Simulation summary

At the r2SCAN with HSE06 band edges level, Fe on Cu's site in KBi2CuS4 (space group Cmc21) (in the growth that favours it most) (remark: further charges may be stable) shows an E_f(q = +2, EF = E_VBM) of -0.89 eV, an E_f(q = +1, EF = E_VBM) of -0.02 eV, an E_f(q = 0, EF = E_VBM) of 1.45 eV, an E_f(q = -1, EF = E_VBM) of 3.22 eV, an E_f(q = -2, EF = E_VBM) of 4.88 eV and an E_f(q = -3, EF = E_VBM) of 6.94 eV.
At the r2SCAN+rVV10 with HSE06 band edges level, Bi on In's site in Bi3InSn2Se8 (space group C2/m) (in the growth that favours it most) (remark: further charges may be stable) shows an E_f(q = 0, EF = E_VBM) of 0.09 eV.
At the r2SCAN+rVV10 with HSE06 band edges level, a Sb-on-P antisite in Sn2Cd2SbP3 (space group C2) (Wyckoff 4c, x = 0.25, y = 0.27, z = 0.74, in the chemical potential limit that most favors the defect) shows an E_f(q = 0, EF = E_VBM) of 0.09 eV.
According to r2SCAN with HSE06 band edges, a Sb monovacancy in NbBaSbO6 (space group P-31c) (at the chemical potential limit most favorable to the defect) has an E_f(q = 0, EF = E_VBM) of 6.04 eV, an E_f(q = -1, EF = E_VBM) of 8.27 eV, an E_f(q = -2, EF = E_VBM) of 10.95 eV, an E_f(q = -3, EF = E_VBM) of 14.16 eV, an E_f(q = -4, EF = E_VBM) of 17.65 eV and an E_f(q = -5, EF = E_VBM) of 21.14 eV.